We ran HSE06 on Mo2Si3C5 (space group R3m) (-1.5% uniaxial strain along [0001]) and found that its average DOS within approximately ±0.2 eV of the Fermi level is 0.215 states/eV per atom, its strain energy is 3.445 meV/atom and its σ (uniaxial, tension positive) is -6.726 GPa.
We ran PBEsol on BaIn₂SnO₆ (space group R3, #146) (remark: doubtful) and found that its average high-frequency dielectric constant is 4.904 and its n∞ (orientational average) is 2.215.
When RbSrCaO₆I (space group R3, #146) (at 5 GPa) is calculated with HLE16, the average high-frequency dielectric constant is 2.833, the n∞ (orientational average) is 1.683 and the optical anisotropy Δn (ne − no) is 0.021.
We ran r²SCAN on Rb2CdF2Br2 (space group I4/mmm) and found that its lowest optical phonon frequency at Γ (imaginary shown as negative) is 46.17 cm⁻¹, its average high-frequency dielectric constant is 2.732, its n∞ (orientational average) is 1.653 and its optical anisotropy Δn (ne − no) is 0.080.
When MgHfN₂ (space group I4₁/amd, #141) is calculated with SCAN+rVV10, the atomic volume is 10.9 Å³/atom.
When Hg₅S₄Se (space group Imm2, #44) is calculated with PBEsol, the formation enthalpy is -0.20 eV/atom.
We ran r²SCAN on LaAu2Cd2 (space group Fmmm) and found that its atomic volume is 23.5 Å³/atom.
We ran HISS on RbGaH₄ (space group F4̄3m, #216) (on the lattice of CsGaH4) and found that its computed smallest valence-to-conduction band gap at the same k-point is 6.672 eV.
We ran r²SCAN on Pb₃SnO₆ (space group R3̄, #148) (+1% uniaxial strain along [11-20]) and found that its strain energy is 0.611 meV/atom and its σ (uniaxial, tension positive) is 1.377 GPa.
We ran r2SCAN+SOC on SrPbC₄N₄S₄ (space group C2, #5) and found that its formation enthalpy is -0.28 eV/atom.
When In₄CN₂O (space group I4̄2m, #121) is calculated with r²SCAN, the atomic volume is 16.0 Å³/atom.
When BaAl2S4 (space group I422) is calculated with HISS, the bulk modulus is 36 GPa.
When Ni4CuAgAl6 (space group C2/m) is calculated with PBEsol, the bulk modulus is 156 GPa.
When Ba2LaRuO6 (space group R-3) (-1% uniaxial strain along [11-20]) is calculated with HSE06 (remark: not the ground state), the lowest optical phonon frequency at Γ (imaginary shown as negative) is 46.42 cm⁻¹.
When SnSi₄Ge₂C (space group Pm, #6) is calculated with PET-MAD-S 1.6 (machine-learned potential), the formation enthalpy is 0.29 eV/atom.
We ran OFR2 on Ag3In2GaO6 (space group C2/m) and found that its atomic volume is 13.7 Å³/atom.